{"compound": "Li2CoSnS4 (lithium cobalt tin sulfide)", "space_group": "Pc", "system": "Bi-on-Co substitution, 1 in 4", "method": "MACE-MPA-0 (machine-learned potential)", "ΔE_sub [eV]": 0.08}
{"compound": "PdAuIn2 intermetallic", "system": "(110)-oriented film, about 12 Å thick, with Cu for the outermost In", "method": "HSE", "calculated electronic band gap [eV]": 0.00}
{"compound": "TiAl2 intermetallic", "space_group": "I41/amd", "system": "Au-on-Al substitution (next to 8 Al and 4 Ti), 1 in 16", "method": "r²SCAN", "DOS within ~0.4 eV of EF [states/eV per atom]": 0.429}
{"compound": "YPt2Zn intermetallic", "space_group": "P4/mmm", "system": "neutral Pt vacancy defect, 32-atom cell, from the pure elements", "method": "optB88-vdW", "remark": "doubtful: it includes the strain energy of another functional's geometry", "formation energy E_f [eV]": 1.69}
{"compound": "Ca2PtSi (calcium platinum silicide)", "space_group": "R3m", "system": "neutral Ca vacancy defect (site 1 of 2), 28-atom cell", "method": "r²SCAN", "DOS within ~0.4 eV of EF [states/eV per atom]": 0.618}
{"compound": "Au14AgAl intermetallic", "space_group": "P4/mmm", "system": "neutral Ag-on-Au antisite defect (site 4 of 5), 32-atom cell", "method": "r²SCAN", "DOS within ~0.4 eV of EF [states/eV per atom]": 0.285}
{"compound": "ScRuNiZn intermetallic", "space_group": "F-43m", "system": "(110) surface plane, 8.6 Å film", "method": "HSE", "remark": "doubtful: it includes the strain energy of another functional's geometry", "specific surface energy [J m-2]": 1.69}
{"compound": "Cd2Zn3S3Se2", "space_group": "R3m", "method": "r²SCAN", "mean atomic volume [Å³/atom]": 23.1}